| formula | case | functional | remark | result |
|---|---|---|---|---|
| fluorinated monoclinic HfO2(-111), with 18.3 F per nm² | Si atom (bonded to 3 H and Si; 1.5 Å above the adsorbate-free surface's top heavy atom) of intact adsorbed Si2H6, coverage 0.76 per nm² | r²SCAN ΔSCF on r²SCAN+rVV10 geometries | its lab check passed, but had no case like this; the surface is metastable, as it has a lower form | Si 2p3/2 core-level binding energy (CLBE, from the surface's pre-adsorption vacuum level, aligned to one measured peak) 106.63 eV |
| bare (001) surface of C54-TiSi2 | Si atom (in SiH2; bonded to 2 H, and to 2 Si and 2 Ti of the surface) of reacted SiH3Cl (split into SiH3 (on Si and Ti) and Cl (on Ti)), coverage 0.64 per nm² | r²SCAN ΔSCF on r²SCAN+rVV10 geometries | its lab check passed, but had no case like this; the thin slab distorts; the surface is metastable, as it has a lower form; other products may be lower | BE(Si 2p3/2) relative to the Fermi edge with single-line experimental calibration 99.99 eV; ΔBE(Si 2p3/2) vs. the substrate peak 1.02 eV; Si 2p3/2 XPS shift due to initial-state effects, measured from the substrate's own peak 0.60 eV; final-state (screening) contribution to the Si 2p3/2 binding energy shift from the substrate line 0.42 eV |
| Si(110), with one H on each top Si atom | surface Si atom (bonded to 3 Si, and to Si of the adsorbate; level with the adsorbate-free surface's top heavy atom) beside the adsorbed product of the step Si-H* + SiH3(NiPr2) → Si-SiH3* + HNiPr2, coverage 0.80 per nm² | HSE06 ΔSCF on r²SCAN+rVV10 geometries | its lab check passed, but had no case like this; the product may have lower forms | Si 2p3/2 core-level binding energy (CLBE, from the surface's pre-adsorption vacuum level, aligned to one measured peak) 104.03 eV; ΔBE(Si 2p3/2) vs. the substrate peak 0.07 eV |
| clean β-Si3N4(0001) surface | surface Si atom (bonded to 3 N, and to Cl of the adsorbate; 0.3 Å below the adsorbate-free surface's top heavy atom; Si-N 1.70 to 1.76 Å, Si-adsorbate Cl 2.08 Å) beside intact adsorbed TaCl5, coverage 0.67 per nm² | PBEsol ΔSCF on r²SCAN+rVV10 geometries | its lab check passed, but had no case like this; the surface is metastable, as it has a lower form; partly dissociated, with a bond stretched by over 18% | Si 2p3/2 core-level binding energy (CLBE, from the surface's pre-adsorption vacuum level, aligned to one measured peak) 107.90 eV; ΔBE(Si 2p3/2) vs. the substrate peak 1.17 eV |
| Al2O3(0001) (α phase, hydroxylated, terminal OH: 5.1 nm⁻², bridging OH: 5.1 nm⁻²) | Si atom (in C4H13N2Si; bonded to H and 2 N, and to O of the surface) of the adsorbed product of the step O-H* + SiH(NMe2)3 → O-SiH(NMe2)2* + HNMe2, coverage 0.73 per nm² | r²SCAN ΔSCF on r²SCAN+rVV10 geometries | its lab check passed, but had no case like this; the product may have lower forms | Si 2p3/2 core-level binding energy (CLBE, from the surface's pre-adsorption vacuum level, aligned to one measured peak) 106.57 eV |
| bare Si0.5Ge0.5(100), with buckled dimers (p(2×2)) | Si atom (in Cl5Si2; bonded to 2 Cl and Si, and to Ge of the surface) of reacted Si2Cl6 (split into Cl5Si2 (on Ge) and Cl (on Si)), coverage 0.82 per nm² | HSE06 ΔSCF on r²SCAN+rVV10 geometries | its lab check passed, but had no case like this; one random arrangement of the alloy; other products may be lower | Si 2p3/2 core-level binding energy (CLBE, from the surface's pre-adsorption vacuum level, aligned to one measured peak) 106.76 eV; ΔBE(Si 2p3/2) vs. the substrate peak 2.53 eV |